Crystal & Symmetry & Case & Method & Atomic volume [Å^3/atom] \\
\hline
InCsS2 & I4/mcm & - & WC & 29 \\
WMoGeSi3 & Amm2 & -2.25% uniaxial strain along [001] & PET-OMAD-S (machine-learned potential) & 14 \\
Mg2PbZrO6 & Fm-3m & - & PBEsol & 14 \\
V2SrP4O14 & P-1 & - & PET-OMat-S+D3(BJ) (machine-learned potential) & 12 \\